DFT results

HfZrGe2O8 [Pmmm]
functional: r2SCAN
hole effective mass m$_{h}$* harmonically averaged over directions: 2.086 m_0

Si$_{2}$GeSn [P3m1, No. 156]
functional: r2SCAN
cell volume per atom: 24.1 Å^3/atom

GaY$_{3}$N$_{4}$ [P3m1, No. 156]
functional: mBJ
calculated band gap: 1.79 eV

Ga$_{7}$P$_{4}$Sb$_{3}$ [Cm, No. 8], Cm atomic arrangement with 33% mixed pairs
functional: PBEsol
remark: doubtful: it includes the strain energy of another functional's geometry
E$_{form}$: -0.22 eV per atom